DFT results

Task: estimate the DFT (LDA) result for antipolar orthorhombic Pbca HfO2 with a calcium cation fraction of 3.12% and a compensating oxygen-vacancy concentration of 1.56% of O sites (polar-phase (111) in-plane lattice, ε∥ = -3%, this phase in its lowest-energy epitaxial orientation, single quasirandom Hf31CaO63 supercell) (remark: not checked against measurements).
Answer: energy relative to the polar orthorhombic Pca2_1 film -26.8 meV per formula unit

Task: estimate the HSE06 on r2SCAN+rVV10 geometries result for antipolar orthorhombic Pbca ZrO2 with a magnesium cation fraction of 3.12% and a compensating oxygen-vacancy concentration of 1.56% of O sites (polar-phase (001) in-plane lattice, ε∥ = +2%, this phase in its lowest-energy epitaxial orientation, single quasirandom Zr31MgO63 supercell) (remark: not checked against measurements).
Answer: energy relative to the polar orthorhombic Pca2_1 film -9.2 meV per formula unit

Q: What does DFT (r2SCAN) give for t-ZrO2:Sc (P42/nmc) with 6.25% Sc on the cation sublattice and 1.56% charge-compensating V_O on the O sublattice (polar-phase (111) in-plane lattice, ε∥ = -1%, this phase in its lowest-energy epitaxial orientation, single quasirandom Zr30Sc2O63 supercell) (remark: the same calculation in r2SCAN+rVV10 missed its lab check)?
A: The energy relative to the polar orthorhombic Pca2_1 film is 10.0 meV per formula unit.

Q: What does HSE06 on r2SCAN+rVV10 geometries give for antipolar orthorhombic Pbca ZrO2 with an aluminum cation fraction of 6.25% and a compensating oxygen-vacancy concentration of 1.56% of O sites (polar-phase (001) in-plane lattice, ε∥ = 0%, this phase in its lowest-energy epitaxial orientation, single quasirandom Zr30Al2O63 supercell) (remark: not checked against measurements)?
A: The energy relative to the polar orthorhombic Pca2_1 film is 17.2 meV per formula unit.